Ti6C (space group P-31c) (no spin) was studied in DFT-r2SCAN, where its energy of formation equals -0.26 eV/atom.

monoclinic ErCu2ScTe4 (space group P2/m, #10) was studied in r2SCAN+rVV10, where its energy of formation equals -0.96 eV/atom.

rhombohedral LiTbS2 (space group R-3m, #166) was studied in DFT-r2SCAN, where its energy of formation equals -2.12 eV/atom.

cubic CaIrGa3 (space group Pm-3m, #221) was studied in DFT-r2SCAN, where its energy of formation equals -0.59 eV/atom.

cubic Sc4C3 (space group I-43d, #220) (nonmagnetic calculation) was studied in DFT-r2SCAN, where its energy of formation equals -0.64 eV/atom.

trigonal BiGaTeO6 (space group P312, #149) was studied in DFT-r2SCAN, where its energy of formation equals -1.49 eV/atom.

Within r2SCAN+rVV10, rhombohedral GaAlSbAs (space group R3m, #160) is found to have an energy of formation of -0.30 eV/atom.

Within r2SCAN+rVV10, TlCa2Cl5 (space group Cmcm) is found to have an energy of formation of -2.39 eV/atom.

monoclinic HfZrO (space group P21/c, #14) was studied in DFT-r2SCAN, where its energy of formation equals -1.96 eV/atom.

orthorhombic Ba2In (space group Pnma, #62) was studied in DFT-r2SCAN, where its energy of formation equals -0.43 eV/atom.

Within DFT-HSE06, Cs2ZnSnTe4 (space group I-42m) is found to have an energy of formation of -0.77 eV/atom.

Within DFT-r2SCAN, cubic Rh31Cu (space group Pm-3m, #221) (nonmagnetic calculation) is found to have an energy of formation of 0.01 eV/atom.

AuBe5-type HfNi5 was studied in DFT-r2SCAN, where its energy of formation equals -0.32 eV/atom.

Within r2SCANh, BaSr7Ta16O48 (space group Cm) is found to have an energy of formation of -3.30 eV/atom.

monoclinic GaAl2N3 (space group Cm, #8) was studied in DFT-r2SCAN, where its energy of formation equals -1.30 eV/atom.

Within HSE06+D3, Cs4Sb2O5 (space group Cm) is found to have an energy of formation of -1.57 eV/atom.

Within DFT-r2SCAN, tetragonal Co4Zn (space group I4/m, #87) is found to have an energy of formation of 0.01 eV/atom.

Within DFT-HSE06, trigonal La8Ti8NbSb7O48 (space group P312, #149) is found to have an energy of formation of -2.77 eV/atom.

Within DFT-r2SCAN, triclinic MnFeTi2O6 (space group P1, #1) is found to have an energy of formation of -2.68 eV/atom.

Within r2SCAN+rVV10, rhombohedral CdInPS (space group R3m, #160) is found to have an energy of formation of -0.56 eV/atom.

triclinic K3In2Te4 (space group P1, #1) was studied in r2SCANh, where its energy of formation equals -0.95 eV/atom.

Within r2SCAN+rVV10, rhombohedral CsBiTe2 (space group R-3m, #166) is found to have an energy of formation of -0.74 eV/atom.

rhombohedral Pr2Ir3Al (space group R-3m, #166) was studied in DFT-r2SCAN, where its energy of formation equals -0.82 eV/atom.

monoclinic Ag3InF7 (space group Cm, #8) was studied in r2SCAN+rVV10, where its energy of formation equals -1.80 eV/atom.